First-principles data

[GGA-PBEsol] Cs2PdSe2 [Immm]: directionally averaged hole effective mass (harmonic mean) = 1.029 m_0, shear modulus (VRH average) = 11.02 GPa, Hill-averaged Young's modulus = 29.32 GPa, polycrystalline Poisson's ratio ν (Hill average) = 0.331, aggregate compressional wave velocity VP = 2.781 km s⁻¹
[HSE] TiZr2O [C2/c, No. 15]: cell volume per atom = 16 Å^3/atom